DFT results

Q: What does PBEsol+DMFT give for the (100) surface of BaRhPdSb2 in P4/nmm (9.4 Å film)?
A: The theoretical E_g is 0.00 eV.

Q: What does PBEsol give for Ac2O2BrCl in P4mm?
A: The theoretical E_g is 4.11 eV.